Simulation summary

Formula; System; Theory; Remark; Result
ZrO2:Sb (18.8 cat%) in the monoclinic P21/c phase with compensating V_O on 4.69% of sites; stress-free, one quasi-random Zr26Sb6O61 cell; r2SCAN; -; "orientationally averaged static dielectric constant, clamped cell 23.6; smallest principal component of the clamped static dielectric tensor 20.0; intermediate principal static dielectric constant (strain-clamped) 24.0; maximum principal static dielectric constant, strain-clamped 26.7"
the gas-phase dissociation AlH2(SiMe3) → AlH(SiMe3) + H; -; r2SCAN-D4//ωB97X-D3(BJ); not checked against measurements; bond dissociation energy at 0 K 3.30 eV
amorphous indium-zinc oxide (1:3 In:Zn); O atom (bonded to 1 In and 3 Zn at 1.94 to 2.15 Å), defect-free, quenched sample 4; r2SCAN with semicore states; "such values missed their lab check; a learned potential made the glass"; ¹⁷O quadrupole coupling constant (C_Q) -2.46 MHz
gas-phase reaction Ta(NEt2)5 + H2S → Ta(NEt2)4(SH) + HNEt2; -; transition-state theory on r2SCAN-D4//PBE0-D3(BJ); "not checked against measurements; the barrier from the reactants' complex may be much higher"; "base-10 logarithm of the per-molecule reaction rate in s⁻¹ at 200 °C and p(co-reactant) = 100 Pa -1.9; base-10 logarithm of the per-molecule reaction rate in s⁻¹ at 300 °C and p(co-reactant) = 100 Pa -1.3; base-10 logarithm of the per-molecule reaction rate in s⁻¹ at 400 °C and p(co-reactant) = 100 Pa -0.9"